First-principles data

orthorhombic La$_2$Mg$_4$IrCu [Amm2, orthorhombic] was studied in DFT (r2SCAN), where its DOS at the Fermi level equals 0.49 per eV per atom.
Within DFT (r2SCAN), Ti2Fe3Zn [P63/mmc] is found to have a DOS at the Fermi level of 0.72 per eV per atom.